A Se atom occupying an O lattice site (Se<sub>O</sub>) (4-fold site) in orthorhombic perovskite lanthanum scandate (substituted fraction x = 1/24) was studied in HSE06, where its substitution energy equals 4.99 eV.
Within PBEsol, a Se atom occupying a Ta lattice site (Se<sub>Ta</sub>) in wolframite-type scandium tantalate [P2/c] (substituted fraction x = 1/4) is found to have a substitution energy of 9.03 eV.
W substituting for Cd in CdP2 [Pna21] (1 in 8) was studied in r2SCAN, where its substitution energy equals 2.82 eV.
Within r2SCAN+D3(BJ), a Ca atom occupying a Sr lattice site (Ca<sub>Sr</sub>) in PdSrSb [I4<sub>1</sub>md] (substituted fraction x = 1/10) is found to have a substitution energy of 0.24 eV.
Within r2SCAN, a Zn atom occupying an Ir lattice site (Zn<sub>Ir</sub>) in pyrite iridium oxide (substituted fraction x = 1/16) is found to have a substitution energy of -0.89 eV.
An In atom occupying a Si lattice site (In<sub>Si</sub>) in TiHf<sub>2</sub>SiO<sub>8</sub> [I-4m2] (substituted fraction x = 1/4) was studied in HSE06 (remark: doubtful: it includes the strain energy of another functional's geometry), where its substitution energy equals 8.83 eV.
An I atom occupying a Se lattice site (I<sub>Se</sub>) in skippenite (Bi<sub>2</sub>Se<sub>2</sub>Te) (substituted fraction x = 1/14) was studied in r2SCAN+rVV10 (remark: doubtful), where its substitution energy equals 0.21 eV.
Within PET-OMAD-S (machine-learned potential), a substitutional Li dopant (Li<sub>Cr</sub>) (14-fold site) in chromium (Cr) [Pm-3n] (substituted fraction x = 1/32) is found to have a substitution energy of 1.96 eV.